Computed values

The nearest metal to an H on metal at an O vacancy holding one H (charge +1) in amorphous InGaZnO4 (cooled at 3 K/ps) was studied in LAK ΔSCF on r2SCAN geometries (remark: not checked against measurements; a learned potential made the glass; without the cell's charged background, about 0.2 eV higher per unit of positive charge; some sites include a lasting rearrangement of the glass), where its core-level In 3d binding-energy shift (relative to its element's mean in the defect-free film, mean over 5 sites where that is In) equals 0.20 eV, its core-level In 3d binding-energy shift (relative to its element's mean in the defect-free film, lowest of 5 sites where that is In) equals -0.31 eV, its core-level In 3d binding-energy shift (relative to its element's mean in the defect-free film, highest of 5 sites where that is In) equals 0.71 eV, its core-level Zn 2p binding-energy shift (relative to its element's mean in the defect-free film, mean over 7 sites where that is Zn) equals 0.24 eV, its core-level Zn 2p binding-energy shift (relative to its element's mean in the defect-free film, lowest of 7 sites where that is Zn) equals -0.12 eV and its core-level Zn 2p binding-energy shift (relative to its element's mean in the defect-free film, highest of 7 sites where that is Zn) equals 0.73 eV.